We ran PBEsol on the orthorhombic Ga2AlNAs2(100) surface [Imm2] (thickness t = 7.4 Å) (remark: doubtful: the gap is so narrow that the bands may be crossed or inverted) and found that its theoretical band-gap energy is 0.02 eV.
When a slab cut parallel to the (001) plane of TiSi2 (t ≈ 7 Å, outermost Si atoms replaced with Sn) is calculated with PBEsol, the WF is 4.13 eV.
When orthorhombic MnCo2Au [Pmm2] is calculated with PBE, the unit cell dimension a is 2.999 angstrom, the lattice parameter b is 3.068 angstrom, the c is 5.867 angstrom, the density ρ is 11.37 g/cm^3, the average nearest-neighbor distance is 2.519 angstrom and the minimum distance between any two atoms is 2.421 angstrom.
When Ga2Al3As4Sb [Cm] is calculated with PBEsol, the unit cell dimension a is 7.063 angstrom, the lattice parameter b is 4.080 angstrom and the c is 16.79 angstrom.
We ran PBE on a neutral Ti vacancy in HfTiSi2 [P21/m] (32-atom cell) and found that its N(E) within ~0.4 eV of EF is 0.442 states/eV per atom.
As measured, bulk SiC (3C, F-43m) has a smallest direct gap of 6.0 eV (298 K). We ran PBEsol on the 4H-SiC(10-10) surface (5.3 Å thick hydrogen-passivated film) and found that its theoretical minimum direct energy gap is 3.035 eV.
We ran r2SCAN on a substitutional copper impurity at the palladium site in pyrite-type PdAs2 (1 of 8 replaced) and found that its N(E) within ~0.4 eV of EF is 0.267 states/eV per atom.
When orthorhombic YNi2Pt3 [Cmmm] is calculated with r2SCAN, the net spin moment is 0.24 μB/atom.
In the lab, ScN (Fm-3m) shows a band gap of 0.9 eV. We ran PBE+rVV10L on rock salt ScN and found that its theoretical band-gap energy is 0.00 eV.
When the 2H-AlP(11-20) surface (thickness t = 15.5 Å) is calculated with SevenNet-l3i5 (machine-learned potential), the specific surface energy is 0.82 J m-2.
We ran r2SCAN on a substitutional bismuth impurity at the hafnium site in cubic SrHfO3 [Pm-3m] (1 of 8 replaced) and found that its unit cell dimension a is 4.134 angstrom, its average distance from the dopant site to its 6 nearest neighbors is 2.139 angstrom and its relative change in volume per atom is 2.109 %.
We ran PBEsol on a slab cut parallel to the (100) plane of TaW (t ≈ 11 Å, outermost W atoms replaced with Nb) and found that its N(E) within ~0.2 eV of EF is 1.161 states/eV per atom.
We ran SevenNet-0 (machine-learned potential) on trigonal Cd8Se3STe4 [P3m1] and found that its cell volume per atom is 32.6 Å³/atom.
When orthorhombic Ga4AlSb5 [Imm2] is calculated with LDA, the lowest Γ-point phonon frequency excluding acoustic modes (imaginary reported as negative) is 46.59 1/cm.
When ZrPtSiGe [Pmm2] is calculated with r2SCAN (remark: doubtful: it includes the strain energy of another functional's geometry), the heat of formation is -0.63 eV atom⁻¹.
We ran TPSS on orthorhombic Pt3PdSi2 [C222] and found that its N(E) within ~0.4 eV of EF is 0.304 states/eV per atom.
When a substitutional niobium impurity at the tungsten site (site 2 of 3) in orthorhombic W3MoS8 [Pmm2] (1 of 6 replaced) is calculated with r2SCAN+D3(BJ), the unit cell dimension a is 3.197 angstrom, the lattice parameter b is 12.21 angstrom, the c is 5.537 angstrom, the average distance from the dopant site to its 6 nearest neighbors is 2.436 angstrom and the relative change in volume per atom is 0.354 %.
When NiCo2Ge2 [P3m1] is calculated with LDA, the N(E) within ~0.2 eV of EF is 0.825 states/eV per atom, the G_VRH is 76.89 GPa, the Hill Young's modulus EH is 205.2 GPa, the elastic modulus C11 is 330.0 GPa, the elastic modulus C12 is 192.4 GPa and the elastic modulus C13 is 103.1 GPa.
When Ga substituting for Ge in SnGeSiN4 [Imma] (1 in 4) is calculated with PBE (remark: doubtful: the moment doesn't fit the electron count, so bands are partly filled on this k-mesh), the net spin magnetisation per cell is 0.701 μ_B and the largest on-site spin moment is 0.073 μ_B.
When a neutral Cd vacancy in Cd2SnSe3 [P-3m1] (24-atom cell, from the pure elements) is calculated with PET-OMat-S (machine-learned potential), the E_f is 0.99 eV.
We ran PET-OMat-S (machine-learned potential) on tetragonal Ti2Rh3Co3 [P-4m2] and found that its B0 is 188 GPa.
When the orthorhombic TiNiGe2(100) surface [Pmn21] (thickness t = 7.7 Å) is calculated with LDA, the N(E) within ~0.2 eV of EF is 0.622 states/eV per atom.
We ran PBEsol on monoclinic Co3NiSiGe [Pm] and found that its N(E) within ~0.4 eV of EF is 0.916 states/eV per atom, its near-EF spin polarization is -17.14 %, its largest on-site spin moment is 0.515 μ_B and its formation energy referenced to the Pm phases of Co3NiGe2 and Co3NiSi2 is 6.966 meV atom⁻¹.
When tetragonal TaNbAl6 [P4/mmm] is calculated with LDA, the N(E) within ~0.4 eV of EF is 0.172 states/eV per atom.